* Ta₃NiRu₂ (Cmmm): r²SCAN wavelength of the reflectance dip 500 nm, reflectivity at the bottom of the spectral dip 51 %
* VWCr (I4mm): r²SCAN wavelength of the reflectance dip 610 nm, reflectivity at the bottom of the spectral dip 57 %
* BaV₂As₂ (I4/mmm): r²SCAN wavelength of the reflectance dip 610 nm, reflectivity at the bottom of the spectral dip 28 %
* ThNi₂Sn₂ (P4/nmm): r²SCAN wavelength of the reflectance dip 390 nm, reflectivity at the bottom of the spectral dip 40 %
* La₂RuIn (Amm2): r²SCAN wavelength of the reflectance dip 740 nm, reflectivity at the bottom of the spectral dip 54 %
* YPd₆Al (P4/mmm): r²SCAN wavelength of the reflectance dip 740 nm, reflectivity at the bottom of the spectral dip 53 %
* BiIn₂Te₃ (Immm): r²SCAN+rVV10 wavelength of the reflectance dip 520 nm, reflectivity at the bottom of the spectral dip 59 %
* D03 Fe₃Al: r²SCAN wavelength of the reflectance dip 480 nm, reflectivity at the bottom of the spectral dip 49 %